When Tl2PbHgCl6 in R3, #146 is calculated with r2SCAN+rVV10, the nearest neighbours (Hg–Cl) is 2.63 Å, the nearest neighbours (Pb–Cl) is 2.83 Å and the nearest neighbours (Tl–Cl) is 3.16 Å.

We ran r²SCAN on Cd2SiAs4 in Pnma and found that its electrons per atom (filled shells, Cd 4d) is 10, its band centre from the valence band top (filled shells, Cd 4d) is -9.15 eV, its electrons per atom (filled shells, Si 3p) is 2.5, its electrons per atom (filled shells, As 4s) is 1.7, its band centre from the valence band top (filled shells, As 4s) is -11.15 eV and its electrons per atom (filled shells, As 4p) is 3.8.

We ran r²SCAN on Hf5CrRu4 in Pmma and found that its calculated band gap with spin-orbit coupling is 0.00 eV.

We ran r²SCAN on Hf8Co3Pd in C222 and found that its volume is 18 Å³/atom.